DFT results

EuAl2Cl8 (P2/c) | r2SCAN+rVV10 | single-axis rms displacement u$_{rms}$ (Eu, 0 K): 0.045 Å | single-axis rms displacement u$_{rms}$ (Al, 0 K): 0.057 Å | single-axis rms displacement u$_{rms}$ (Cl, 0 K): 0.066 Å
FeAl2 (Fddd) | DFT-r2SCAN | vibrational free energy F$_{vib}$ at T = 50 K: 52 meV atom⁻¹ | vibrational free energy F$_{vib}$ at T = 100 K: 50 meV atom⁻¹ | vibrational free energy F$_{vib}$ at T = 200 K: 41 meV atom⁻¹ | vibrational free energy F$_{vib}$ at T = 298 K: 24 meV atom⁻¹ | vibrational free energy F$_{vib}$ at T = 600 K: -71 meV atom⁻¹ | vibrational free energy F$_{vib}$ at T = 1000 K: -253 meV atom⁻¹
LaTeCl (P4/nmm) | r2SCAN and r2SCAN+rVV10 | maximum polar LO phonon wavenumber: 247 cm^-1
vivianite-type Ni$_3$(PO$_4$)$_2$·8H$_2$O | r2SCAN+U+rVV10 (remark: without LO-TO splitting) | maximum zone-center phonon frequency (no LO-TO splitting): 3506 cm^-1
Ag$_7$Zr$_6$F$_{31}$ (R-3) | DFT-r2SCAN (remark: has imaginary modes) | high-frequency dielectric constant ε$_∞$: 2.93 | refraction index: 1.71 | optical anisotropy Δn: 0.011 | reflectivity below the band gap: 0.069 | electronic polarizability: 51.2 Å³ per formula unit | maximum polar LO phonon wavenumber: 597 cm^-1
BaSr$_2$Ge$_3$O$_9$ (P-1), at 600 kelvin | DFT-r2SCAN | κ$_L$ along a: 1.0 W/mK | lattice thermal conductivity κ$_l$ in the b direction: 1.0 W/mK | κ$_L$,c: 1.1 W/mK
M-ErTaO$_4$, at 300 kelvin | DFT-r2SCAN | lattice thermal conductivity: 6.0 W/mK | isotopically pure lattice thermal conductivity: 6.0 W/mK | phonon thermal conductivity for a grain size of 100 nm: 4.3 W/mK | phonon thermal diffusivity: 2.3 mm²/s | C$_V$: 2.63 MJ/(m³ K) | anharmonic phonon linewidth as a percentage of phonon frequency (weighted by heat capacity): 2.2
Er$_2$O$_2$(CN$_2$) (P-3m1), holes | DFT-HSE06 | absolute Seebeck coefficient S(T = 300 K) at doping level N = 1e+18 cm⁻³: 719 μV/K | absolute Seebeck coefficient S(T = 300 K) at doping level N = 1e+19 cm⁻³: 521 μV/K | absolute Seebeck coefficient S(T = 300 K) at doping level N = 1e+20 cm⁻³: 322 μV/K | absolute Seebeck coefficient S(T = 300 K) at doping level N = 1e+21 cm⁻³: 128 μV/K
ScNbPd2Sn2 (Pmn21), at 300 K | DFT-r2SCAN | third-order anharmonic force in classically sampled thermal configurations as a percent of the harmonic force: 15 | percentage of the inverse lifetime of heat-carrying phonons due to four-phonon collisions: 3 | percentage contribution of tunneling to thermal conductivity: 1
K$_2$Hf$_2$O$_5$ (Pnna), at 300 kelvin | DFT-r2SCAN | frequency at 50% cumulative lattice thermal conductivity: 44 cm^-1 | frequency at 90% cumulative lattice thermal conductivity: 337 cm^-1
Sr$_2$ZnGe$_2$OS$_6$ (P-42$_1$m) | DFT-r2SCAN | low-frequency dielectric constant: 8.5
BaRu$_2$P$_2$ (I4/mmm) | DFT-r2SCAN | intrinsic resistivity at 300 K: 21.0 uOhm cm
Sr4RhO6 (R-3c) | DFT-r2SCAN | vibrational free energy F$_{vib}$ at T = 50 K: 50 meV atom⁻¹ | vibrational free energy F$_{vib}$ at T = 100 K: 48 meV atom⁻¹ | vibrational free energy F$_{vib}$ at T = 200 K: 37 meV atom⁻¹ | vibrational free energy F$_{vib}$ at T = 298 K: 16 meV atom⁻¹ | vibrational free energy F$_{vib}$ at T = 600 K: -87 meV atom⁻¹ | vibrational free energy F$_{vib}$ at T = 1000 K: -280 meV atom⁻¹
InSbS (C2/m) | HSE06 + SOC | electrical conductivity per relaxation time σ/τ of the undoped material at 900 K: 0.0016 ×10¹⁸ per Ω m s
BaGe$_7$P$_{12}$ (R-3) | DFT-r2SCAN | formation enthalpy: -0.22 eV/atom
InVTe$_2$O$_8$ (P2$_1$/c) | r2SCAN and r2SCAN+rVV10 | low-frequency dielectric constant: 17.2
YGe2 (Cmmm) | DFT-r2SCAN | superconducting critical temperature T$_c$ at μ* = 0.10: 2.3 K | superconducting critical temperature T$_c$ at μ* = 0.16: 0.98 K
Yb$_2$MgSi$_2$ (P4/mbm) | DFT-r2SCAN | theoretical energy band gap: 0.00 eV
AlTa2O6 (P42/mnm) | DFT-r2SCAN | vibrational free energy F$_{vib}$ at T = 50 K: 74 meV atom⁻¹ | vibrational free energy F$_{vib}$ at T = 100 K: 73 meV atom⁻¹ | vibrational free energy F$_{vib}$ at T = 200 K: 66 meV atom⁻¹ | vibrational free energy F$_{vib}$ at T = 298 K: 52 meV atom⁻¹ | vibrational free energy F$_{vib}$ at T = 600 K: -25 meV atom⁻¹ | vibrational free energy F$_{vib}$ at T = 1000 K: -182 meV atom⁻¹
ZnBeTe$_2$ (I-42d) | r2SCAN+rVV10 and r2SCAN (remark: signs depend on the cell's orientation) | piezo coefficient d14: -2.3 pC/N | piezo coefficient d36: -3.0 pC/N
BiGa$_2$Se$_4$ (P4/nnc) | r2SCAN+rVV10 | nearest-neighbour Ga–Se distance: 2.42 Å | nearest-neighbour Bi–Se distance: 2.96 Å
AgIrS$_2$ (P2$_1$/m) | DFT-r2SCAN | vibrational free energy F$_{vib}$ at T = 50 K: 42 meV atom⁻¹ | vibrational free energy F$_{vib}$ at T = 100 K: 38 meV atom⁻¹ | vibrational free energy F$_{vib}$ at T = 200 K: 20 meV atom⁻¹ | vibrational free energy F$_{vib}$ at T = 298 K: -7 meV atom⁻¹ | vibrational free energy F$_{vib}$ at T = 600 K: -130 meV atom⁻¹ | vibrational free energy F$_{vib}$ at T = 1000 K: -351 meV atom⁻¹
C$_6$H$_6$CdINO$_3$ (P-1), holes | r2SCAN + SOC (remark: The holes are so heavy that they may hop rather than move in bands, which the calculation assumes) | max. power factor/τ (T = 300 K): 2.4 ×10¹⁰ W/(m K² s) | max. power factor/τ (T = 600 K): 1.8 ×10¹⁰ W/(m K² s) | max. power factor/τ (T = 900 K): 1.7 ×10¹⁰ W/(m K² s)
V$_5$Al$_2$C$_3$ (R-3m) | DFT-r2SCAN | single-axis rms displacement u$_{rms}$ (V, 298 K): 0.051 Å | single-axis rms displacement u$_{rms}$ (Al, 298 K): 0.071 Å | single-axis rms displacement u$_{rms}$ (C, 298 K): 0.058 Å